{"formula": "Cr5Te6 (chromium telluride)", "sg": "No. 162", "case": "(11-20)-oriented surface", "xc": "r2SCAN meta-GGA", "workfunction [eV]": 5.0}
{"formula": "ZrMn2Ir3", "sg": "P-3m1", "case": "(20-21) surface", "xc": "r2SCAN meta-GGA", "workfunction [eV]": 4.6}
{"formula": "YFe3Si2 (yttrium iron silicide)", "sg": "No. 191", "case": "(11-20)-oriented surface", "xc": "r2SCAN meta-GGA", "workfunction [eV]": 3.8}
{"formula": "intermetallic MnCo3Ga4 (103) surface", "sg": "No. 123", "xc": "r2SCAN meta-GGA", "workfunction [eV]": 4.5}
{"formula": "intermetallic Ti2Co2In (110) surface", "sg": "No. 127", "xc": "r2SCAN meta-GGA", "workfunction [eV]": 4.2}
{"formula": "ScNi3H (scandium nickel hydride)", "sg": "No. 221", "case": "(111)-oriented surface, spin-restricted", "xc": "r2SCAN meta-GGA", "workfunction [eV]": 4.4}
{"formula": "ZrReSi (zirconium rhenium silicide)", "sg": "No. 62", "case": "(210)-oriented surface", "xc": "r2SCAN meta-GGA", "workfunction [eV]": 4.3}
{"formula": "intermetallic Os2TaAl (0001) surface", "sg": "No. 164", "xc": "r2SCAN meta-GGA", "workfunction [eV]": 4.5}
{"formula": "Mn3B4 (manganese boride)", "sg": "No. 71", "case": "(141)-oriented surface", "xc": "r2SCAN meta-GGA", "workfunction [eV]": 4.4}
{"formula": "LuScVFe3", "sg": "P213", "case": "(210) surface", "xc": "r2SCAN meta-GGA", "workfunction [eV]": 3.3}
{"formula": "Ir2MoO6 (iridium molybdenum oxide)", "sg": "No. 136", "case": "(110)-oriented surface", "xc": "r2SCAN meta-GGA", "workfunction [eV]": 5.3}
{"formula": "Re2FeB (rhenium iron boride)", "sg": "No. 194", "case": "(10-10)-oriented surface", "xc": "r2SCAN meta-GGA", "workfunction [eV]": 4.9}